Computed values

* BaPtGa [P-6m2], (11-22) surface: r2SCAN surface energy 0.65 J/m^2